Computed values

CdScAsS in R3m / AM05 / computed band gap: 1.33 eV
SnSiS2Se2 in C2 / LDA / bulk modulus: 23 GPa
HfNb3PdIn in P1 / r²SCAN / energy of formation: -0.21 eV per atom
Fe2Pd3Ag in P4/mmm / LDA / density of states within about 0.4 eV of the Fermi level: 0.833 states/eV per atom / spin polarisation near the Fermi level: -53.79 % / largest spin moment on one atom: 2.889 μB
HfVS2Se2 in P2/m / r²SCAN+D3(BJ) / density of states within about 0.4 eV of the Fermi level: 0.404 states/eV per atom / spin polarisation near the Fermi level: 73.63 % / highest zone-centre vibration of the computed cell: 314.0 cm⁻¹ / largest spin moment on one atom: 1.310 μB
KTlSeS in Ima2, +1.5% uniaxial strain along [010] / r²SCAN (remark: without LO-TO splitting) / top optical phonon: 271 cm⁻¹
NbAg3 in P4/nmm / LDA / energy of formation: 0.15 eV per atom
Ta3NbN4 in Pmm2 / r²SCAN / energy of formation: -1.34 eV per atom
YScInN3 in Imm2 / r²SCAN / mean electron mass: 0.42 electron masses
NaBaSF in P4/nmm / G0W0+BSE / binding energy of the lowest direct exciton: 0.662 eV / energy of the lowest bright exciton: 4.917 eV / refractive index at 589 nm with excitons: 1.919
Ga7AlS8 in P3m1 / HSE06+D3(BJ) / computed band gap: 2.00 eV
CsRbAuF6 in Cm, +1% biaxial strain in the (010) plane / PET-MAD-S 1.6 (machine-learned potential) / volume: 18.0 Å³ per atom
TaCoGe in P4/nmm / SevenNet-l3i5 (machine-learned potential) / lowest optical phonon at the zone centre (negative if imaginary): 74.00 cm⁻¹
Ni3SnN in Pm-3m / r²SCAN+rVV10 / density of states within about 0.4 eV of the Fermi level: 0.516 states/eV per atom
Si2GeSn in P3m1 / r²SCAN / lattice constant a: 4.055 Å / lattice constant c: 6.760 Å / density: 4.269 g/cm³ / mean distance to the nearest neighbour: 2.454 Å / shortest distance from Ge to its first shell of neighbours: 2.405 Å / longest distance from Ge to its first shell of neighbours: 2.561 Å
Sc2InN3 in Immm / PBEsol / elastic Debye temperature: 678.9 K